DFT results

ωB97M-V//ωB97X-D3(BJ) gives the electron-induced dipolar dissociation of gaseous SiH3(OAc) into H⁻ and SiH2(OAc)⁺ (remark: not checked against measurements) a thermochemical threshold Eth(0 K) of 9.11 eV. PBE0-D3(BJ)//ωB97X-D3(BJ) predicts that the gas-phase electron-impact dissociative ionization e + CF3SF5 → SF5CF2⁺ + F + 2e (parent molecule: trifluoromethylsulfur pentafluoride) (remark: not checked against measurements) has a thermochemical threshold Eth(0 K) of 14.22 eV. B2GP-PLYP-D3(BJ)//ωB97X-D3(BJ) gives the gas-phase dissociative ionization e⁻ + PMe3 → PMe2 + CH3⁺ + 2 e⁻ (remark: not checked against measurements) a thermochemical threshold Eth(0 K) of 12.79 eV. PBE0-D3(BJ)//ωB97X-D3(BJ) predicts that the gas-phase dissociative ionization e⁻ + SiMe3(NC4H8) → SiMe3 + NC4H8⁺ (rearranged) + 2 e⁻ (ligand: pyrrolidino) (remark: not checked against measurements) has a thermochemical threshold Eth(0 K) of 9.10 eV. r2SCAN-D4//ωB97X-D3(BJ) predicts that the gas-phase dissociative electron attachment e⁻ + SnMe2I2 → SnMeI2⁻ + CH3 (remark: not checked against measurements) has a thermochemical threshold Eth(0 K) of -0.63 eV. B2GP-PLYP-D3(BJ)//ωB97X-D3(BJ) predicts that the gas-phase dissociative ionization e⁻ + Nb(NEt2) → Nb + NEt2⁺ (rearranged) + 2 e⁻ (remark: not checked against measurements) has a thermochemical threshold Eth(0 K) of 8.62 eV. r2SCAN-D4//ωB97X-D3(BJ) gives the gas-phase electron-impact dissociative ionization e + RuF3Cl → RuF2Cl⁺ + F + 2e (remark: not checked against measurements; a ground state's spin is unsure) a thermochemical threshold Eth(0 K) of 13.53 eV. CCSD(T)//ωB97X-D3(BJ) gives the gas-phase electron-impact dissociative ionization e + ZrCl2I → ZrCl2⁺ + I + 2e (remark: not checked against measurements) a thermochemical threshold Eth(0 K) of 11.03 eV.